First-principles data

Q: What does HSE06 (relaxed in HSE06) + transition-state theory with r²SCAN prefactors give for H_O in a-InGaSnZnO (In:Ga:Sn:Zn = 2:1:1:2) (averaged across sites) (remark: a learned potential made the glass; not checked against measurements; in r2SCAN it would probably ionise first at some sites)?
A: The log10(k/s⁻¹) for the lowest-barrier M–H → hydroxyl conversion at 100 °C, q = +1 is -3.4, the log10(k/s⁻¹) for the lowest-barrier M–H → hydroxyl conversion at 250 °C, q = +1 is 1.3 and the log10(k/s⁻¹) for the lowest-barrier M–H → hydroxyl conversion at 400 °C, q = +1 is 3.9.

Task: estimate the HSE06 result for a C atom occupying an O lattice site in β-Ga2O3 (charge -1, spin 1/2, on the O site with 3 Ga at a mean 1.87 Å, about Cs symmetry, nucleus: Ga with 1 C at 1.90 Å and 5 O at 1.97 to 2.24 Å, 1.9 Å from the atom with the most spin) (remark: the isotropic part lacks core polarization).
Answer: ⁶⁹Ga A-tensor eigenvalue of least magnitude -207 MHz, middle principal value of A(⁶⁹Ga) by magnitude -226 MHz and gallium-69 hyperfine parameter along the principal axis of strongest coupling -227 MHz